Q: What does DFT-PBEsol give for a sheet of AsSeCl (remark: doubtful)?
A: The ionization energy is 5.66 eV.

Q: What does DFT-PBEsol give for the (11-20) surface of Pb2CdSTe2 (P-3m1) (6.5 Å film)?
A: The ionization energy is 4.56 eV.

Task: estimate the DFT-HSE06 result for the (010) face of monoclinic vanadium titanium oxide (V<sub>2</sub>Ti<sub>2</sub>O<sub>7</sub>) (C2/m) (8.6 Å thick film).
Answer: ionization energy 5.79 eV

Q: What does DFT-PBEsol give for the (100) surface of AcZnAsO (P4/nmm) (8.3 Å film)?
A: The ionization energy is 3.70 eV.

Q: What does rMS-RPBEl give for the (010) face of double perovskite Ca<sub>2</sub>CoTeO<sub>6</sub> (5.6 Å thick film)?
A: The ionization energy is 5.01 eV.

Q: What does vdW-DF3-opt2 give for a sheet of Hf2ZrS2Se4 (C2/m) (1 layer)?
A: The ionization energy is 5.98 eV.

Q: What does r2SCAN+D3(BJ) give for a sheet of W3MoS8 (Pm) (1 layer)?
A: The ionization energy is 5.96 eV.

Task: estimate the r2SCAN+D4 result for the (110) surface of SrAuP (P213) (9.3 Å film).
Answer: ionization energy 2.55 eV

Task: estimate the DFT-r2SCAN result for the (11-20) face of trigonal SrAg<sub>2</sub>SeTe (P3m1) (6.8 Å thick film).
Answer: ionization energy 4.48 eV

Task: estimate the HISS result for the (001) face of cubic TlAt (Fm-3m) (10.5 Å thick film).
Answer: ionization energy 5.74 eV

Q: What does DFT-PBEsol give for the (010) surface of SnGeSeTe (Cc) (8.4 Å film)?
A: The ionization energy is 4.69 eV.

Q: What does optPBE-vdW give for the (100) surface of CsRbSb2S4 (C2) (11.8 Å film)?
A: The ionization energy is 4.78 eV.

Task: estimate the DFT-r2SCAN result for the (100) face of orthorhombic BeGeN<sub>2</sub> (Pna2<sub>1</sub>) (7.7 Å thick film).
Answer: ionization energy 5.61 eV

Task: estimate the SOGGA result for the (010) surface of KNaTl2O2 (Cm) (5.3 Å film).
Answer: ionization energy 3.30 eV

Q: What does r2SCAN+rVV10 give for a sheet of Pt2SSe2Te (P21) (2 layers) (remark: doubtful)?
A: The ionization energy is 5.84 eV.

Q: What does HISS give for the (100) surface of Pb3SnSe4 (I4/mmm) (9.1 Å film)?
A: The ionization energy is 4.54 eV.